{"formula": "β-GaS", "xc": "GLLB-SC", "directionally averaged hole effective mass (harmonic mean) [mₑ]": 0.471}
{"formula": "YScCl6", "sg": "R3", "xc": "GLLB-SC", "directionally averaged hole effective mass (harmonic mean) [mₑ]": 1.536}
{"formula": "monoclinic ZrSnS₄", "sg": "No. 10", "case": "sheet, number of layers: 1", "xc": "rev-vdW-DF2", "remark": "doubtful: the gap is so narrow that the bands may be inverted", "directionally averaged hole effective mass (harmonic mean) [mₑ]": 0.333}
{"formula": "tetragonal MgSn₂PbO₄", "sg": "No. 107", "xc": "PBE+D3(BJ)", "remark": "doubtful", "directionally averaged hole effective mass (harmonic mean) [mₑ]": 1.583}
{"formula": "orthorhombic ordered Cd₀.₂₅Zn₀.₇₅Se₀.₅S₀.₂₅Te₀.₂₅", "sg": "No. 35", "xc": "DFT (PBE)", "directionally averaged hole effective mass (harmonic mean) [mₑ]": 0.208, "excess enthalpy over a mechanical mixture of Pmm2 CdZn₃Se₃Te and Pmm2 CdZn₃S₃Te [meV atom⁻¹]": 2.301}
{"formula": "Sc2InN3", "sg": "Immm", "xc": "r2SCAN meta-GGA", "remark": "doubtful", "directionally averaged hole effective mass (harmonic mean) [mₑ]": 0.594}
{"formula": "triclinic Fe₄Sb₃AsS₄", "sg": "No. 1", "xc": "DFT (PBE)", "directionally averaged hole effective mass (harmonic mean) [mₑ]": 1.000}
{"formula": "WTeS", "sg": "C2/m", "xc": "r2SCAN meta-GGA", "directionally averaged hole effective mass (harmonic mean) [mₑ]": 0.987}
{"formula": "CuI", "sg": "P3m1", "case": "sheet, 1 layer", "xc": "PBEsol+D3(BJ)", "directionally averaged hole effective mass (harmonic mean) [mₑ]": 0.513}
{"formula": "monoclinic BiSbAsPO₈", "sg": "No. 6", "xc": "r²SCAN+D4", "directionally averaged hole effective mass (harmonic mean) [mₑ]": 0.928}
{"formula": "cubic ordered Mg₀.₅Cd₀.₅In₂S₄", "sg": "No. 216", "xc": "DFT (PBE)", "directionally averaged hole effective mass (harmonic mean) [mₑ]": 1.167}
{"formula": "orthorhombic Cd₃SSeTe", "sg": "No. 44", "xc": "revTPSS", "directionally averaged hole effective mass (harmonic mean) [mₑ]": 0.195}